DFT (r2SCAN) predicts that a single N-for-O substitution in an amorphous oxide with cation composition In:Ga:Zn = 3:1:1 (q = -1, nitride configuration, d(N–Zn) = 1.98 Å, d(N–In) = 2.09, 2.12, 2.14 Å) (remark: a learned potential made the glass) has a highest harmonic wavenumber of the defect's atoms, with the host held of 637 cm-1 and a Bader charge of that N of -1.52 e.
r2SCAN on r2SCAN+rVV10 geometries predicts that 180° domain wall on (010) in ferroelectric orthorhombic Pca2_1 HfO₂ with Y substituted for Hf at the wall (with the tetragonal pattern reversed and the polar layers in register, which is locally Pbca, at +1% biaxial strain across the polar axis, charge -1, defect at (0, 0, 0) of the non-polar parent's cell, one defect per 53 Å² of wall, wall moving with oxygen crossing the cation plane) (remark: not checked against measurements; uncorrected for its images' field, which can attract the wall) has a barrier for the wall to step through the defect (easier direction) of 0.997 eV, a barrier for the wall to step through the defect (harder direction) of 1.015 eV, a highest overall climb for the wall to pass the defect (easier direction) of 0.997 eV and a highest overall climb for the wall to pass the defect (harder direction) of 1.015 eV.
RPBE predicts that a cluster of 6 Au atoms on Ru(0001) precovered with 0.25 ML of O at hcp sites in a (2×2) pattern (without surface reaction) (remark: the same calculation in r2SCAN+rVV10 missed its lab check; a larger cell may hold a lower, longer shape) has an energy of the heaped or upright form less the flat-lying form of -0.09 eV.
PBEsol + a wind-force scattering model gives the jump of one matrix silver atom into an adjacent vacant silver site in Ag (Fm3̄m) (jump vector (0, 0.5, 0.5) in fractional coordinates, jump length 2.9 Å) (remark: the same calculation in r2SCAN missed its lab check) an electron-wind coefficient K, the wind's effective charge times the resistivity (negative if pushed along the electron flow) (current along the jump) of -54 μΩ cm.
PBEsol ΔSCF on r2SCAN+rVV10 geometries gives an N atom (in C5H15N2Si; bonded to 2 C and Si, and to Mo of the surface) of reacted SiMe2(NMe2)2 (split into C5H15N2Si (on Mo) and CH3 (on Mo)) on pristine molybdenum (110) substrate (0.89 nm⁻² coverage) (remark: not checked against measurements; other products may be lower) a core-level N 1s binding-energy shift (relative to N bonded to 2 C and Si in gaseous SiMe2(NMe2)2, after adding the adsorbate-free surface's work function) of 0.15 eV.
hybrid DFT (HSE06) predicts that a Si dangling bond (backed by three Si, a model of the Pb1 centre) near the interface of Si₄O₅N₂/Si(001) (1.0 Å into the Si from interface 2, total charge 0, reaction: Si-H + HF → Si-F + H2) (remark: one path at one site in one model; not checked against measurements) has an energy of the initial state relative to the neutral passivated site alone and HF in the gas of 0.48 eV, an energy of the transition state relative to the neutral passivated site alone and HF in the gas of 1.90 eV, an energy of the final state relative to the neutral passivated site alone and HF in the gas of 0.07 eV and a reaction energy from separated reactants to separated products of -0.57 eV.
RPBE on rescaled r2SCAN geometries (VASP) predicts that Al-site Se at the (111) ISF in Al (Fm3̄m) (vs. its position in the bulk host) (remark: not checked against measurements; a lower structure may be missing) has a site energy (1.2 Å from the fault's middle, in hexagonal stacking) of -0.133 eV and a site energy (3.5 Å from the fault's middle, in cubic stacking) of -0.027 eV.
PW6B95-D3(BJ)//ωB97X-D3(BJ) predicts that the reactant complex of the gas-phase ligand exchange Rh(C2H4)2(acac) + BH3 → RhH(C2H4)2 + BH2OC(CH3)(CHC(CH3)(O)) (singlet; acac: acetylacetonate) (remark: not checked against measurements) has an enthalpy at 298 K relative to the separated reactants of -67.4 kJ/mol.
RPBE//r2SCAN+rVV10 predicts that the removal of one surface atom as NH3(g) on β-Si3N4(0001) with 6.0 NH2 and 6.0 NH per nm², after adsorbing 0.7 HCl per nm² (1.50 nm² cell) (remark: not checked against measurements; an upper bound) has a removal energy (at the easiest site found, with any ligands taken from the surface) of 0.02 eV.
r2SCAN-D4/SMD//B3LYP-D4 gives the aqueous cleavage of the Si-Si bond of SiH2(OH)-SiH3 (a cluster model of silicon) by F⁻ (3 further explicit waters, etchant at 1 mol/L, associative path) (remark: this method missed its lab check) a Gibbs energy of the reactant complex relative to the separated reactants (25 °C) of 14.8 kJ/mol, a Gibbs energy of the first transition state relative to the separated reactants (Si-F forms, 25 °C) of 45.3 kJ/mol, a Gibbs energy of the first intermediate relative to the separated reactants (adduct, 25 °C) of 30.2 kJ/mol, a Gibbs energy of the second transition state relative to the separated reactants (Si-Si breaks, 25 °C) of 47.5 kJ/mol, a Gibbs energy of the second intermediate relative to the separated reactants (with the bond broken and a new group on the center, 25 °C) of 40.2 kJ/mol and a Gibbs energy of the product complex relative to the separated reactants (25 °C) of -69.1 kJ/mol.
DFT (r2SCAN) predicts that an In atom (neighbours O at 2.05, 2.11, 2.16, 2.17 and 2.18 Å; nearest metal Zn at 3.06 Å; 2.52 Å from the defect) at interstitial H (charge +1; as a hydroxyl; nearest metals In at 2.5 Å, Ga at 2.7 Å, In at 2.7 Å, In at 2.8 Å and In at 3.1 Å) in amorphous 2:1:1 indium-gallium-zinc oxide (remark: such values missed their lab check, which had only other elements; a learned potential made the glass; the sign means little, as η is near 1) has a quadrupole coupling C_Q of ¹¹⁵In of 303 MHz and a field-gradient asymmetry η of 0.88.
DFT (PBEsol) gives Ni substituting for Si at the coincidence interface of Pnma NiSi(010) with Ta-terminated WC-type TaN(0001) (one antisite atom per 1.42 nm², matched at 5:19 surface cells, rotated by 7.4°, TaN strained by 3.5% and -3%) (remark: the same calculation in r2SCAN missed its lab check; an idealized interface, with no sites tried inside the TaN; the conductor would break within itself first) a Rice-Wang change in the work of separation per antisite atom (negative if embrittling) (antisite atom on the NiSi fracture surface) of 0.10 eV.
rev-vdW-DF2//r2SCAN+rVV10 gives the removal of one surface atom as ZrCl4(g) on initially bare ZrO₂(1̄11) (monoclinic phase), 1.5 O/nm² exchanged, 2 Cl in for every O out (1.33 nm² supercell) (remark: not checked against measurements; an upper bound) a removal energy (at the easiest site found, with any ligands taken from the surface) of 7.69 eV.
optB88-vdW//r2SCAN+rVV10 predicts that a full inhibitor layer of acetylacetone (enol) (bound by Hacac → C5H7O2* + ½ H2) on clean (110) surface of tungsten (1.48 nm² periodic slab, molecular surface concentration 2.7 nm⁻²) (remark: r2SCAN+rVV10 missed its lab check on layers' densities and losses; this form may be reached only by further steps) has a mean reaction energy per molecule of -2.90 eV and a reaction energy of putting back the most weakly held molecule of -2.58 eV.
rev-vdW-DF2//r2SCAN+rVV10 predicts that the reaction Mo(C6H6)2 → C12H11Mo* + H* (by C-H scission, on the surface's metal atoms) at a full inhibitor layer of acetic acid (bound by AcOH → C2H3O2* + ½ H2; 5.6 per nm²) on pristine TiN(100) (surface cell area 1.78 nm²) (remark: not checked against measurements; from a constrained structure, not a true saddle) has an activation barrier (from the adsorbed state) of 4.75 eV.
DFT (r2SCAN) predicts that a Ni_Hf center in HfN (Fm3̄m) has a Bader charge of Ni of 0.32 e, a magnetic moment of Ni of 0.0 μB, a relaxation volume of 0.0 Å³, a shortest Ni-N distance of 2.00 Å and a shortest Ni-Hf distance of 2.58 Å.
RPBE on rescaled rev-vdW-DF2 geometries gives Mn_Ir in the outermost atomic layer of Ir(111) (remark: the same calculation in rev-vdW-DF2 missed its lab check on pure metals) a substitution energy (Mn taken from a free Mn atom, Ir returned to solid Ir) of -3.95 eV and a segregation energy (from the like site 4.4 Å deep, negative if this site is favored) of -0.03 eV.
B2GP-PLYP-D3(BJ)//ωB97X-D3(BJ) gives the gas-phase ion-pair formation e⁻ + Si(nBu)F2 → Si(nBu)F⁺ + F⁻ + e⁻ (remark: not checked against measurements) a thermochemical threshold energy at 0 K of 9.80 eV.
HISS gives a Si dangling bond (backed by two Ge and one O) with added O near the interface of HfO2/SiO2 on Si0.75Ge0.25(001) strained to Si (0.4 Å into the Si0.75Ge0.25 from interface 4, the lower (001) face of Si0.75Ge0.25 against SiO2) (remark: one site in one model; the site was built around H, so may be tight; a lower structure may be missing; the passivant also bonds to other atoms; includes a wider rearrangement of the stack; not checked against measurements) a binding energy (positive if bound) relative to a free O atom (charge -1 before and after) of 6.81 eV, a binding energy (positive if bound) relative to a free O atom (Fermi level at the VBM of Si0.75Ge0.25) of 5.70 eV, a binding energy (positive if bound) relative to a free O atom (Fermi level at mid-gap of Si0.75Ge0.25) of 6.36 eV and a binding energy (positive if bound) relative to a free O atom (Fermi level at the CBM of Si0.75Ge0.25) of 6.81 eV.
RPBE ΔSCF on r2SCAN+rVV10 geometries gives a surface Ru atom (bonded to 6 Al and 4 Ru, and to O of the adsorbate; 0.1 Å above the adsorbate-free surface's top heavy atom; one of 2 alike) beside reacted W(CO)6 (split into C4O4W (on Al and Ru) and 2 × CO (on Ru)) on pristine RuAl(110) (1.00 nm⁻² coverage) (remark: its lab check passed, but had no case like this; its calibration, in a metal, may not carry over; other products may be lower) a core-level Ru 3d5/2 binding energy (from the Fermi level, calibrated to one measured line) of 278.69 eV.
B2GP-PLYP-D3(BJ)//ωB97X-D3(BJ) gives the gas-phase negative-ion formation process SbF + e⁻ → F⁻ + Sb (remark: not checked against measurements) a thermochemical threshold energy at 0 K of 0.76 eV.
hybrid DFT (HSE06) gives a single N-for-O substitution in an amorphous oxide with cation composition In:Ga:Zn = 4:1:1 (on the site of a host O formerly bound to In (2.14 Å), In (2.18 Å), In (2.24 Å) and In (2.40 Å)) (remark: a learned potential made the glass; not checked against measurements, and a related check on crystals missed; a single hole may be bound too weakly; one site in one model) a transition level below conduction band (+1/0) of 0.60 eV, a transition level below conduction band (0/-1) of 0.59 eV, a transition level above valence band (+1/0) of 1.51 eV and a transition level above valence band (0/-1) of 1.52 eV.
DFT (PBEsol) predicts that the (20-25)[1-210] symmetric tilt grain boundary in hcp Os (remark: the same calculation in r2SCAN missed its lab check; a lower structure may exist; may depend on the cell's size) has a grain boundary energy of 2.007 J/m².
r2SCAN ΔSCF on r2SCAN+rVV10 geometries predicts that an N atom (bonded to 2 H and C, and to Ti of the surface) of intact adsorbed aniline on bare (001) surface of C54-TiSi₂ (0.64 nm⁻² coverage) (remark: not checked against measurements; the thin slab distorts; the surface is metastable, as it has a lower form; a bond of the surface opens) has a core-level N 1s binding-energy shift (relative to N bonded to 2 H and C in gaseous aniline, after adding the adsorbate-free surface's work function) of -0.56 eV, an initial-state part of the N 1s shift (relative to N bonded to 2 H and C in gaseous aniline, after adding the adsorbate-free surface's work function) of 1.77 eV and a final-state (screening) part of the N 1s shift (relative to N bonded to 2 H and C in gaseous aniline, after adding the adsorbate-free surface's work function) of -2.33 eV.